First-principles data

At the DFT-PBEsol level, Rb₂SiF₆ (Fm3̄m, #225) (+1% [111] uniaxial strain) shows a strain energy of 0.104 meV atom⁻¹ and a σ (uniaxial, tension positive) of 0.270 GPa.

At the PET-OMat-S (machine-learned potential) level, InAlPAs (Pmm2) (-1.5% biaxial strain in the (001) plane) shows a strain energy of 3.404 meV atom⁻¹ and an average in-plane stress (tensile positive) of -1.477 GPa.

At the EAM (force field) level, B2 CoFe (Pm3̄m, #221) (+3% [111] uniaxial strain) shows a strain energy of 8.794 meV atom⁻¹ and a σ (uniaxial, tension positive) of 7.810 GPa.

According to PET-MAD-S 1.6 (machine-learned potential), NbP (I4₁md, #109) (uniaxial strain ∥ [001]: +3%, transverse dimensions constant) has a strain energy of 10.36 meV atom⁻¹ and a σ (uniaxial, tension positive) of 6.851 GPa.

According to PET-OMat-S (machine-learned potential), SnBi (I4̄m2, #119) ((100) in-plane biaxial strain of +3.6%) has a strain energy of 9.611 meV atom⁻¹ and an average in-plane stress (tensile positive) of 1.421 GPa.

At the PET-OMAD-S (machine-learned potential) level, Pb₆SnS₇ (R3̄, #148) (uniaxial strain ∥ [112̄0]: -3%, transverse dimensions constant) shows a strain energy of 6.453 meV atom⁻¹ and a σ (uniaxial, tension positive) of -2.816 GPa.

At the CHGNet 0.3.0+D3(BJ) (machine-learned potential) level, a two-dimensional crystal of W₂MoTe₂SSe₃ (isotropic in-plane strain of +1.5%) shows a strain energy of 4.535 meV atom⁻¹ and an avg. in-plane σ_2D (tension > 0) of 1.520 N/m.

According to PET-OMAD-S (machine-learned potential), Cu₃PS₄ (Pm, #6) ((001) in-plane biaxial strain of +1.6%) has a strain energy of 3.976 meV atom⁻¹ and an average in-plane stress (tensile positive) of 2.282 GPa.